Ba₂CdBiAs (Cmc2₁, No. 36) was studied in r2SCAN+rVV10, where its principal EFG component V_zz at the As site equals -14.6 ×10²¹ V/m², its EFG asymmetry parameter η at the As site equals 0.71, its As quadrupolar coupling constant C_Q (absolute value) equals 110 MHz and its highest zero-field quadrupole resonance frequency of the As nuclei equals 59.5 MHz.